Computed values

Calculations on a vacancy of Al in α-Al2O3 (R-3c) (charge +3, spin 2, about C1 symmetry, nucleus: O with 3 Al at 1.84 to 1.94 Å, 2.73 Å from the atom with the most spin) with HSE06 (remark: a lower, rearranged state exists; the state is in doubt; the ground state is unsure) yield an isotropic ¹⁷O hyperfine coupling a of -12.7 MHz, an axial ¹⁷O hyperfine coupling b (A∥ = a + 2b) of -27.6 MHz, a quadrupole coupling eQVzz/h of ¹⁷O of -10.7 MHz, a field-gradient asymmetry η of 0.19, a net spin on the atom (in its Voronoi cell) of 0.691 electrons and a net s spin on the atom (in its PAW sphere) of 0.011 electrons.
With rev-vdW-DF2//r2SCAN+rVV10, we obtain for the reaction H2(g) + CH3* → H* + CH4(g) (exchange with a surface group; the molecule's H atom bonds to the surface group's C atom, and the rest of the molecule stays on the surface) at a surface Ga atom at the trench's edge on otherwise bare β2(2×4)-reconstructed GaAs(001) surface (a neighbouring As bears H, 2.55 nm² cell) (remark: not checked against measurements) an activation barrier (from the adsorbed state) of 2.23 eV, a transition-state energy (relative to the separated reactants) of 2.17 eV, a reverse barrier (from the adsorbed products) of 2.58 eV and an overall barrier (largest rise from any state to a later one, desorption included) of 2.23 eV.